Calculated properties

OH-terminated SiO2(101) (α-cristobalite, single silanols, 4.9 OH nm⁻²), etch step (*O)SiF2(CH3) + HF(g) → *OH + SiF3(CH3)(g) (HF breaking the last Si-O back bond), supercell cross-section 1.63 nm²; HSE06-D3(BJ)//r²SCAN+rVV10 with a CCSD(T) cluster correction (remark: not checked against measurements); energy change on adsorption of the intact reactant (negative if bound) -0.54 eV; relative energy of the separated products (separated reactants = 0) 0.02 eV; adsorbed product complex energy with respect to the isolated reactants -0.31 eV; desorption energy E_des of the volatile product 0.34 eV
Si(100)-(2×1):Cl with one Cl per dimer atom, etch step (*Si)2(*SiCl)SiCl + H2O(g) → (*Si)2SiCl(OH) + *SiHCl (H2O breaking the Si-Si dimer bond), supercell cross-section 1.18 nm²; HSE06-D3(BJ)//r²SCAN+rVV10 (remark: not checked against measurements); energy change on adsorption of the intact reactant (negative if bound) -0.31 eV
H-covered Ge(001)-2×1, reaction GaCH3(g) + H* → GaH(CH3)* (insertion in a surface bond) at a surface Ge atom, 2.56 nm² cell; rev-vdW-DF2//r²SCAN+rVV10 (remark: not checked against measurements); energy of adsorption before reaction, with negative values for bound states -0.53 eV; energy of reaction, from isolated reactants to product -1.21 eV